DFT results

Crystal	Space group	System	Method	Remark	Result
polar orthorhombic (Pca21) Hf0.75Zr0.25O2 with Ba on 6.25% of the cation sites and compensating vacancies on 3.12% of the O sites	-	stress-free, one quasi-random Hf23Zr7Ba2O62 cell, single domain, axis 1 the long one and 3 along the polarization as counted from fluorite	DFT-HSE06	not checked against measurements	piezoelectric strain constant d33 -1.9 pm/V; piezoelectric strain constant d31 -3.9 pm/V; piezoelectric strain constant d32 -3.8 pm/V; piezoelectric strain constant d15 -7.1 pm/V; piezoelectric strain constant d24 3.8 pm/V; effective piezoelectric coefficient d33,f of a clamped film along c -4.09 pm/V
HfO2	Pca21	Sc on Hf's site next to a vacancy of O, in its lowest form at each charge	DD-r2SCAN	not checked against measurements	relaxation volume ΔV_rel of the 0 charge state -0.6 Å^3
Mo (molybdenum)	Im-3m	copper atoms randomly occupying molybdenum lattice sites, c = 3.0/100 per lattice site	DFT-PBEsol	-	typical spacing from one copper atom to the closest other copper atom 5.31 Å; typical shortest Cu–Mo distance for each Cu atom 2.70 Å; typical spacing from one molybdenum atom to the closest other molybdenum atom 2.68 Å
low quartz (silicon dioxide)	-	Ga incorporated on the Si sublattice complexed with Sn incorporated on the Si sublattice, charge 0, spin 1/2, about C1 symmetry, nucleus: Sn with 4 O at 1.89 to 2.00 Å, part of the defect, 2.0 Å from the atom with the most spin	r2SCAN on HSE06 geometries	the isotropic part lacks core polarization	isotropic component of the tin-119 hyperfine tensor 363 MHz; ¹¹⁹Sn dipolar hyperfine coupling T (A∥ = a_iso + 2T) 10.5 MHz
P21/c monoclinic phase of ZrO2 with Si dopants on 3.12% of cation sites and Ti co-dopants on 3.12%	-	zero external stress, random alloy modelled by one Zr30SiTiO64 SQS	r2SCAN+rVV10	-	monoclinic angle 99.7 degrees; cell volume divided by the number of cation sites 35.00 Å^3
hexagonal gallium(III) nitride	-	interstitial W atom, in the q = 0 charge state	DFT-r2SCAN	such values missed their lab check; metastable, as the same atoms form a lower defect	defect-induced change in the 1s binding energy of one nitrogen atom 3.7 Å from the center of the defect (initial-state model, relative to the perfect crystal) 0.14 eV; defect-induced change in the 1s binding energy of one nitrogen atom 4.2 Å from the center of the defect (initial-state model, relative to the perfect crystal) 0.21 eV; defect-induced change in the 1s binding energy of one nitrogen atom 4.3 Å from the center of the defect (initial-state model, relative to the perfect crystal) -0.17 eV
Ru	P63/mmc	B-O pair (interstitial B and interstitial O), 96-site supercell, 3.16 Å apart, sharing 1 host neighbour, B beside 6 Ru, O beside 4 Ru	DFT-r2SCAN	-	relaxation volume difference ΔΩ_rel (pair minus sum of isolated defects) 0.4 Å^3; maximum host-atom displacement 0.35 Å; B Bader charge 0.01 e; shortest boron-ruthenium distance 1.96 Å; O Bader charge -0.96 e; shortest oxygen-ruthenium distance 1.87 Å
one Ni adatom on strained Rh(111) (εxx = εyy = +1.5%)	-	-	DFT-PBEsol	not checked against measurements	surface migration energy by the hopping mechanism, easiest direction 0.161 eV
vacant O site near the interface of orthorhombic-phase Hf0.5Zr0.5O2(100) on amorphous Al2O3	-	site bonded to 1 Hf and 2 Zr, 2.1 Å on the orthorhombic Hf0.5Zr0.5O2 side of interface 2	DFT-r2SCAN	one site in one model; shallow levels aren't counted	thermodynamically stable charge state at EF = E_VBM of orthorhombic Hf0.5Zr0.5O2 2 e; stable charge state with the Fermi level at the CBM of orthorhombic Hf0.5Zr0.5O2 -2 e
bare Cu(111)	-	N atom (bonded to 2 C and Si, and to Cu of the surface) of intact adsorbed SiH2(NMe2)2, coverage 1.14 per nm²	r2SCAN ΔSCF on r2SCAN+rVV10 geometries	its lab check passed, but had no case like this	EB(N 1s) (EF = 0, calibrated to one experimental line) 398.90 eV
amorphous oxide of Ga and Zn in the atomic ratio 1:2	-	Zn atom (with a share of the trapped electrons; neighbours O at 1.92, 2.03 and 2.25 Å; nearest metal Ga at 2.37 Å; 2.36 Å from the defect) at interstitial H (charge -1; as a hydroxyl; nearest metals Zn at 2.3 Å, Zn at 2.4 Å, Zn at 2.4 Å, Zn at 2.7 Å and Ga at 2.9 Å)	HSE06 on r2SCAN geometries	such values missed their lab check; a learned potential made the glass; it may ionize in a larger cell; metals trap two of the electrons, and in HSE06 such forms are almost never as stable as charge +1; includes a lasting rearrangement of the glass	nuclear quadrupole coupling constant C_Q of ⁶⁷Zn -28.1 MHz; EFG asymmetry parameter η 0.70
Si4O5N2 on Si(001)	-	Si dangling bond (backed by three Si, a centre of the Pb family) with added NH2 near the interface, 0.9 Å into the Si from interface 1	DFT-HSE06	one site in one model; shallow levels aren't counted; a lower structure may be missing	Fermi-level-independent charge state within the band gap of Si 0.00 e
NaCl-type AlN with 12.5% Li and 25% Hf substitution on the cation sublattice	-	zero external stress, random alloy modelled by one Al30Hf12Li6N48 SQS	r2SCAN+rVV10	-	mean atomic charge of Al from Bader analysis 2.52 e; mean atomic charge of Li from Bader analysis 0.88 e; mean atomic charge of Hf from Bader analysis 2.39 e; mean atomic charge of N from Bader analysis -2.29 e
an adatom of Sn on free-standing monolayer 1T-PtSe2	-	-	dielectric-dependent range-separated hybrid r2SCAN	such values missed their lab check	transition level ε(0/1-) measured from the VBM 2.14 eV; transition level ε(0/1-) measured down from the CBM 0.33 eV; position of the 0/-1 defect transition level relative to E_vac -4.30 eV
rock-salt magnesia	-	B incorporated on the Mg sublattice complexed with F incorporated on the O sublattice, charge 0, atom: F with 3 Mg at 1.86 to 1.98 Å, part of the defect	HSE06 ΔSCF on r2SCAN geometries	such values missed their lab check, which had only other elements	F 1s XPS chemical shift vs. F on the O site (q = +1) -2.03 eV
amorphous oxide of Ga and Zn in the atomic ratio 5:1	-	O atom (bonded to 1 Ga and 3 Zn; 3.82 Å from the defect) at an O vacancy (charge 0; the missing O was bonded to 1 Ga and 2 Zn; nearest metals Ga at 1.5 Å, Zn at 1.6 Å, Zn at 2.5 Å, Ga at 3.2 Å and Ga at 3.5 Å)	DFT-r2SCAN	not checked against measurements; a learned potential made the glass; with the core hole its sign may differ	initial-state O 1s binding energy relative to the average for oxygen in the defect-free film -0.52 eV; initial-state O 1s core-level binding energy shift relative to the same atom in the defect-free structure 0.03 eV
Ni2Al3	P-3m1	vacancy-assisted Cr migration, on the Al sublattice, in a pair with one Al vacancy	DFT-r2SCAN	not checked against measurements	Eb(solute–vacancy), with Eb > 0 for attraction 0.04 eV
hydroxyl-covered monoclinic ZrO2(-111) with 4.5 bridged OH groups per nm²	-	band of the Hf-Cl stretch of Cl bonded to Hf (mixed with the antisymmetric Zr-O stretch of O bonded to Hf and two Zr; one mode per cell) at the reacting site after the step O-H* + HfCl4 → O-HfCl3* + HCl, slab model with a cell area of 1.3 nm²	DFT-PBEsol	the product may have lower forms	average bond length for the stretching mode 2.371 Å
isolated Co adatom on Ag(111) at an A step (square microfacet)	-	-	RPBE	the same calculation in r2SCAN+rVV10 missed its lab check on metal adatoms	adsorption energy at the step foot, relative to the free atom (negative = bound) -2.445 eV
TS of the ligand exchange MoO2Cl2(g) + Ga(CH3)3(g) → MoO2(CH3)Cl(g) + Ga(CH3)2Cl(g)	-	along the singlet reaction coordinate	ωB97X-D3(BJ)	-	forming Ga–Cl bond length 3.88 Å; Ga–Cl Mayer bond order (forming bond) 0.00
bare α-Al2O3(0001) slab	-	ordered monolayer of the phosphonic acid C7H9O3P (R-PO(OH)2 → RPO3H* + H*, R = benzyl, H* on a surface anion), molecular coverage 3.41 nm⁻², 2 per periodic cell	BEEF-vdW on rev-vdW-DF2 geometries	not checked against measurements; protons moved, so the layer isn't quite the equation's product; includes a rearrangement of the surface	average reaction energy per adsorbate (uncoated surface and gas as reference, negative = favourable) -3.56 eV
the reaction AlH2(acac)* → AlH2* + acac* on Ir(111)	-	acac: acetylacetonate	RPBE//rev-vdW-DF2	the barrier may be far too high, as the path may not begin at the reactant's lowest pose	TS energy vs. gas-phase reactant 0.69 eV
HfN (hafnium mononitride)	Fm-3m	tensile axis ∥ [111], all other σij = 0	DFT-r2SCAN	past the first instability in r2SCAN	true stress in tension at 50% strain 96.4 GPa
HfZrO4	Pc	W on Hf's site next to a vacancy of O, polar orthorhombic phase, Hf and Zr in alternate (001) planes, charge -1, spin 1/2, on the O site with 1 Hf and 2 Zr at a mean 2.11 Å, about C1 symmetry, nucleus: Zr with 6 O at 2.15 to 2.40 Å and 1 W at 2.81 Å, 2.81 Å from the atom with the most spin	DFT-HSE06	hardly checked against measurements for such a metal; this charge is never the stable one; the ground state is unsure; the isotropic part lacks core polarization	axial hyperfine parameter b of ⁹¹Zr (defined by A∥ = a + 2b) 1.78 MHz